Li5 Mg1(101̄0) surface [P6̄2m, #189], 13.7-Å-thick slab
functional: DFT-PBEsol
mean distance to the nearest neighbour: 3.002 Å
distance between the film's outermost nuclei: 12.56 Å
shortest distance between two atoms: 2.964 Å

SiTiN2 [R-3m], (11-20) surface, 6.9 Å film
functional: DFT-PBE
mean distance to the nearest neighbour: 1.942 Å
distance between the film's outermost nuclei: 5.693 Å
shortest distance between two atoms: 1.853 Å

ordered Hf₀.₅Zr₀.₅N(112̄0) surface [P6̄m2, #187], 9.5-Å-thick slab
functional: DFT-PBE
mean distance to the nearest neighbour: 2.185 Å
distance between the film's outermost nuclei: 7.926 Å
shortest distance between two atoms: 2.074 Å

Nb1 Si4 W1(010) surface [P2₁/m, #11], 9.1-Å-thick slab
functional: DFT-PBEsol
mean distance to the nearest neighbour: 2.565 Å
distance between the film's outermost nuclei: 6.995 Å
shortest distance between two atoms: 2.498 Å

WC-type MoP(112̄0) surface, 9.6-Å-thick slab
functional: DFT-PBEsol
mean distance to the nearest neighbour: 2.406 Å
distance between the film's outermost nuclei: 8.293 Å
shortest distance between two atoms: 2.357 Å

Bi1 Mn1 Sb1 Te4 [R3m, #160], nanosheet, 2 ML
functional: PBE+D3(BJ)
mean distance to the nearest neighbour: 2.947 Å
height between the outermost atoms: 24.09 Å
mean spacing of the layers: 13.38 Å

B27 TiSi(010) surface, 3.6-Å-thick slab
functional: DFT-PBEsol
mean distance to the nearest neighbour: 2.470 Å
distance between the film's outermost nuclei: 2.097 Å
shortest distance between two atoms: 2.383 Å

ordered Cd₀.₅Hg₀.₅S(112̄0) surface [P3m1, #156], 6.3-Å-thick slab
functional: DFT-PBE
mean distance to the nearest neighbour: 2.490 Å
distance between the film's outermost nuclei: 4.464 Å
shortest distance between two atoms: 2.444 Å